Calculated properties

Q: What does r²SCAN give for monoclinic NaAg$_2$InF$_6$ (space group P2$_1$/c, monoclinic)?
A: The formation energy per atom is -2.21 eV/atom.

Q: What does r²SCAN give for monoclinic Na$_3$Cr$_2$TiSe$_6$ (space group C2/m, monoclinic)?
A: The formation energy per atom is -1.19 eV/atom.

Task: estimate the r²SCAN result for cubic K$_2$B$_{12}$H$_{12}$ (space group Fm$\bar{3}$, cubic).
Answer: formation energy per atom -0.41 eV/atom

Q: What does r2SCAN+rVV10 give for monoclinic SrPb$_3$Sn$_2$Se$_6$ (space group C2/m, monoclinic)?
A: The formation energy per atom is -0.87 eV/atom.

Q: What does r²SCAN give for TiPd6Tl (space group P4/mmm)?
A: The formation energy per atom is -0.48 eV/atom.

Task: estimate the r²SCAN result for rhombohedral Y$_2$AgF$_7$ (space group R$\bar{3}$m, rhombohedral).
Answer: formation energy per atom -3.76 eV/atom

Q: What does r²SCAN give for tetragonal Au$_2$PtAl (space group P4mm, tetragonal)?
A: The formation energy per atom is -0.44 eV/atom.

Q: What does r²SCAN give for Sc2FeZn6 (space group C2/m)?
A: The formation energy per atom is -0.22 eV/atom.

Task: estimate the r²SCAN result for tetragonal Gd$_5$AgS$_8$ (space group I$\bar{4}$, tetragonal).
Answer: formation energy per atom -2.09 eV/atom

Q: What does r2SCAN+rVV10 give for orthorhombic Sc$_4$GeBr$_6$ (space group Pbam, orthorhombic)?
A: The formation energy per atom is -1.68 eV/atom.

Task: estimate the r²SCAN result for La2AgO (space group Cmcm).
Answer: formation energy per atom -1.59 eV/atom

Q: What does r²SCAN give for orthorhombic Fe$_2$RhPd$_2$Pt (space group Pmc2$_1$, orthorhombic)?
A: The formation energy per atom is -0.21 eV/atom.